Yb2Pd2In (space group P4/mbm), Pb substituting for In, 1 in 6 by r2SCAN meta-GGA (remark: doubtful: the average over energy may be far from the value at the Fermi level itself, and can even change the other way) → N(E) within ~0.4 eV of EF 4.693 states/eV per atom
MnPtNi2N (space group P4/mmm, no. 123), Cd-for-Mn substitution, substituted fraction x = 1/8 by r2SCAN meta-GGA → N(E) within ~0.4 eV of EF 0.699 states/eV per atom, spin polarization around the Fermi energy -25.13 %, net spin magnetisation per cell 10.29 μB, maximum local spin moment 3.537 μB
Pt3Ni5GeSi3 (space group Pm, no. 6) by rev-vdW-DF2 → N(E) within ~0.4 eV of EF 0.244 states/eV per atom
RhPt3Sb8 (space group R-3, no. 148), neutral vacant Pt site, 24-atom host supercell by DFT (PBEsol) → N(E) within ~0.4 eV of EF 0.430 states/eV per atom
LaYInGa (space group P4mm, no. 99), neutral La-on-Y antisite, 32-atom host supercell by r2SCAN meta-GGA → N(E) within ~0.4 eV of EF 0.557 states/eV per atom
Ag2Sn (space group P-62m, no. 189), neutral vacant Ag site (13-fold site), 27-atom host supercell by DFT (PBEsol) → N(E) within ~0.4 eV of EF 0.314 states/eV per atom
Rh4CuAl3 (space group Pmmm, no. 47), Li-for-Cu substitution, substituted fraction x = 1/4 by MGGAC → N(E) within ~0.4 eV of EF 0.355 states/eV per atom
SrAu4Zn6 (space group P-6m2, no. 187), neutral Zn-on-Au antisite (8-fold site), 33-atom host supercell by r2SCAN meta-GGA → N(E) within ~0.4 eV of EF 0.351 states/eV per atom